HSE06 hybrid DFT run on AlIn2Y2N5 (R-3m), +4.5% shear deformation between [0001] and [11-20] finished: calculated minimum vertical band gap = 2.600 eV
DFT-LDA run on AlW2ZrC2 (P6_3/mmc) (remark: doubtful: it includes the strain energy of another functional's geometry) finished: E_form = -0.4 eV/atom
r2SCAN meta-GGA run on PdV2N (R3m) finished: ρ0λ within the basal plane = 10.23 10⁻¹⁶ Ω m², out-of-plane (c-axis) ρλ product = 19.78 10⁻¹⁶ Ω m²
DFT-LDA run on Pd7Ni (Fm-3m) (remark: doubtful) finished: volume = 14 A^3/atom
r2SCAN meta-GGA run on VAgCuBaS4 (C2) finished: mean Ag–neighbor distance (5 nearest neighbors) = 2.777 Å, mean Cu–neighbor distance (5 nearest neighbors) = 2.533 Å
PET-OMAD-S (machine-learned potential) run on ZnSnSb2 (I-42d), +2.4% biaxial strain in the (001) plane (remark: without LO-TO splitting) finished: ω_max(Γ) = 194 cm^-1
r2SCAN meta-GGA run on BiCu2CsCl6 (R-3), 0.5 GPa finished: a = 6.818 Å, unit-cell parameter c = 24.09 Å, crystal density = 3.502 g/cm³, average nearest-neighbor distance = 2.387 Å, shortest Cu–X distance (X in the first shell) = 2.215 Å, first-shell Cu bond distance (max.) = 2.215 Å
PET-MAD-S 1.6 (machine-learned potential) run on MgBa2Se3 (Immm) finished: bulk modulus K = 44 GPa